LiRh2NiC (P4/mmm) by MACE-MPA-0 (machine-learned potential) => volume per atom 12.1 A^3/atom
NaIrS2 (P63/mmc) by PET-OMAD-S (machine-learned potential) => volume per atom 17.7 A^3/atom